Computed values

Task: estimate the r2SCAN with the RPA's correction result for a neutral Zn vacancy defect in ZnIn<sub>2</sub>SiAs<sub>4</sub> in I-4, tetragonal.
Answer: energy of a vacancy of Zn with the RPA's correction 2.68 eV

Task: estimate the r2SCAN+rVV10 with the RPA's correction result for a neutral Zn vacancy in ZnTe in F-43m.
Answer: energy of a vacancy of Zn with the RPA's correction 2.87 eV